Simulation summary

PBEsol run on Mg3F2Br4 (space group I4/mmm), (100) surface, film 7.7 angstroms in thickness finished: ionization potential = 7.37 eV
HSE06@PBE run on Zn4Se2TeS (space group I-42m), (100) surface, film 5.7 angstroms in thickness finished: ionization potential = 6.41 eV
HSE06@PBE run on Al4P2AsSb (space group Cm), (010) surface, film 8.1 angstroms in thickness finished: ionization potential = 5.72 eV
HSE06@PBE run on chalcopyrite AgGaSe2, (110) surface, film 8.6 angstroms in thickness finished: ionization potential = 6.41 eV
r2SCAN run on wurtzite ZnS (space group P63mc), (11-20) surface, 3.8 Å film finished: ionization potential = 6.55 eV [measured: ZnS (phase not stated): ionisation energy = 7.5 eV]
SCAN run on Sr2GaTaO6 (space group I4/m), (100) surface, film 11.1 angstroms in thickness finished: ionization potential = 6.12 eV
rev-vdW-DF2 run on GeSb2Te4 (space group R3m), two-dimensional crystal, 1 layer thick (remark: doubtful) finished: ionization potential = 5.32 eV
PBE run on rutile HfO2, (001) surface, film 4.8 angstroms in thickness finished: ionization potential = 4.72 eV
PBEsol run on PbFCl-type SrFBr, (100) surface, film 6.3 angstroms in thickness finished: ionization potential = 5.54 eV
PBEsol run on MgZn2O3 (space group C2), (100) surface, film 9.7 angstroms in thickness finished: ionization potential = 5.59 eV
r2SCAN+D3(BJ) run on BiSbTe3 (space group P2/m), two-dimensional crystal, thickness of 2 layers finished: ionization potential = 5.04 eV
PBE+D3(BJ) run on 1T-PtSe2, two-dimensional crystal, thickness of 2 layers finished: ionization potential = 4.80 eV